{"compound": "VSe2 (vanadium diselenide)", "system": "two-dimensional crystal", "method": "r²SCAN", "density of states within about 0.2 eV of the Fermi level [states/eV per atom]": 0.475, "spin polarisation near the Fermi level [%]": 84.15, "largest spin moment on one atom [μB]": 1.340}
{"compound": "rhombohedral Co3PdGeSi3", "space_group": "R3", "method": "GGA-PBE", "lattice constant a [Å]": 6.448, "lattice constant c [Å]": 8.088, "density [g/cm³]": 7.528, "mean distance to the nearest neighbour [Å]": 2.359}
{"compound": "HfSnSe2Te2", "system": "two-dimensional crystal", "method": "WC", "remark": "doubtful", "work function [eV]": 5.47}
{"compound": "TlGaTe2", "system": "sheet, +1.5% uniaxial strain in its plane, at right angles to a shortest lattice vector, other dimensions held", "method": "GGA-PBEsol", "mean distance to the nearest neighbour [Å]": 2.697, "height between the outermost atoms [Å]": 5.299, "shortest distance from Te to its first shell of neighbours [Å]": 2.714, "longest distance from Te to its first shell of neighbours [Å]": 2.858}
{"compound": "zinc-blende ZnSe", "space_group": "F-43m", "measured": "shear modulus 29.1 GPa, Young's modulus 70 GPa, C11 80.96 GPa (cubic, single crystal, 298 K, constant E), C12 52.4 GPa (zinc blende), C44 44.1 GPa (cubic ZnS structure), Poisson's ratio 0.28 (sphalerite, CVD material)", "method": "MACE-MPA-0+D3(BJ) (machine-learned potential)", "shear modulus (Hill average) [GPa]": 26.61, "Young's modulus (Hill average) [GPa]": 70.26, "elastic constant C11 [GPa]": 85.12, "elastic constant C12 [GPa]": 55.22, "elastic constant C44 [GPa]": 39.13, "Poisson's ratio (Hill average)": 0.320}
{"compound": "cubic SiGe7", "space_group": "P-43m", "system": "+1% biaxial strain in the (110) plane", "method": "HSE", "remark": "doubtful: the step to a band edge, which was taken from another method's bands, may not hold here", "computed smallest direct gap [eV]": 0.737}
{"compound": "monoclinic TaNSe", "space_group": "P2_1/c", "system": "+0.8% uniaxial strain along [010]", "method": "PET-MAD-S 1.6 (machine-learned potential)", "volume [Å³/atom]": 14.7}
{"compound": "tetragonal In2PAs", "space_group": "I-42d", "method": "r2SCAN+D4", "remark": "without LO-TO splitting", "top optical phonon [cm-1]": 324}
{"compound": "pyrite-type copper disulfide", "system": "started as Pbca", "method": "LDA", "remark": "doubtful: it includes the strain energy of another functional's geometry", "energy relative to the Pa-3 structure [meV/atom]": -1.28}
{"compound": "tetragonal Hf2GeSiO8", "space_group": "I-4m2", "system": "on the lattice of Hf2SnSiO8", "method": "GGA-PBEsol", "mean distance to the nearest neighbour [Å]": 1.793, "mean distance from the Ge site to its 4 nearest neighbours [Å]": 1.775}
{"compound": "monoclinic Pt2PdNiGe4", "space_group": "Pm", "method": "GGA-PBEsol", "energy of formation [eV/atom]": -0.46}
{"compound": "tetragonal BaFCl", "space_group": "P4/nmm", "method": "GGA-PBEsol", "mean electron mass [m_e]": 0.54}
{"compound": "KMgAs", "space_group": "P4/nmm", "method": "PW91", "elastic constant C33 [GPa]": 37.63, "elastic constant C44 [GPa]": 13.83, "Poisson's ratio (Hill average)": 0.221, "longitudinal speed of sound in a polycrystal [km/s]": 4.301, "transverse speed of sound in a polycrystal [km/s]": 2.575, "elastic Debye temperature [K]": 280.9}
{"compound": "rhombohedral SrCaPt3O8", "space_group": "R3m", "method": "PBE0@PBE", "computed band gap [eV]": 3.24}
{"compound": "monoclinic MnPTe3", "space_group": "C2", "method": "rev-vdW-DF2", "mean distance from the Te site to its first shell of neighbours [Å]": 2.564}
{"compound": "wurtzite beryllium selenide", "space_group": "P6_3mc", "method": "PBE+D3", "volume [Å³/atom]": 17.2}
{"compound": "rhombohedral MgZn4S3Se2", "space_group": "R3m", "system": "-1.6% biaxial strain in the (0001) plane", "method": "vdW-DF-cx", "hole mass (harmonic mean over directions) [m_e]": 0.371, "energy relative to the unstrained cell [meV/atom]": 4.051, "mean in-plane stress, positive in tension [GPa]": -2.053}
{"compound": "2H-aluminum nitride", "method": "revPBE+D3", "lowest optical phonon at the zone centre (negative if imaginary) [cm⁻¹]": 236.6}
{"compound": "Pd3In2PCl", "space_group": "R3m", "system": "at 2.5 GPa", "method": "SevenNet-l3i5 (machine-learned potential)", "volume [Å³/atom]": 18.7}
{"compound": "monoclinic Sr4AgCuO8", "space_group": "C2/m", "method": "GGA-PBE", "energy of formation [eV/atom]": -1.70}
{"compound": "tetragonal Sr2MnAlO6", "space_group": "P4/mmm", "method": "GGA-PBE", "density of states within about 0.2 eV of the Fermi level [states/eV per atom]": 0.555, "spin polarisation near the Fermi level [%]": 62.51, "largest spin moment on one atom [μB]": 2.038}
{"compound": "hexagonal Pd8Ge3Si", "space_group": "P-6m2", "method": "SevenNet-0 (machine-learned potential)", "energy of formation [eV/atom]": -0.48}
{"compound": "rhombohedral Li2TaNbO6", "space_group": "R-3", "system": "at 9 GPa", "method": "CHGNet 0.3.0 (machine-learned potential)", "volume [Å³/atom]": 10.4}
{"compound": "hcp ruthenium metal", "system": "+1.5% biaxial strain in the (10-10) plane", "method": "EAM (force field)", "energy relative to the unstrained cell [meV/atom]": 5.169, "mean in-plane stress, positive in tension [GPa]": 3.869}
{"compound": "orthorhombic Sc2ZrAs2S2", "space_group": "Pmmm", "system": "+1.5% biaxial strain in the (010) plane", "method": "SevenNet-l3i5 (machine-learned potential)", "energy relative to the unstrained cell [meV/atom]": 5.492, "mean in-plane stress, positive in tension [GPa]": 2.636}
{"compound": "orthorhombic Hf3Zr", "space_group": "Pmm2", "system": "-2.4% biaxial strain in the (010) plane", "method": "PET-OMat-S (machine-learned potential)", "remark": "without LO-TO splitting", "top optical phonon [cm-1]": 154}
{"compound": "trigonal WMoN2", "space_group": "P-3m1", "system": "-0.5% biaxial strain in the (0001) plane", "method": "GGA-PBEsol", "volume [Å³/atom]": 9.8}
{"compound": "CdHgSSe", "space_group": "P3m1", "method": "MACE-MPA-0 (machine-learned potential)", "remark": "without LO-TO splitting", "top optical phonon [cm-1]": 223}
{"compound": "zircon-type scandium arsenate", "method": "GGA-PBEsol", "energy of formation [eV/atom]": -2.33}
{"compound": "PbO (lead monoxide)", "system": "two-dimensional crystal, +2.4% uniaxial strain in its plane, at right angles to a shortest lattice vector", "method": "r²SCAN", "ionization energy [eV]": 4.97}
{"compound": "orthorhombic WMoO6", "space_group": "Cmmm", "method": "GGA-PBE", "remark": "doubtful: the gap is so narrow that the bands may be inverted", "hole mass (harmonic mean over directions) [m_e]": 1.987}
{"compound": "orthorhombic SnHf2SiO8", "space_group": "Pmmm", "method": "GGA-PBEsol", "density [g/cm³]": 7.735, "mean distance to the nearest neighbour [Å]": 1.957, "lattice constant a [Å]": 6.176, "lattice constant b [Å]": 6.590, "lattice constant c [Å]": 6.664}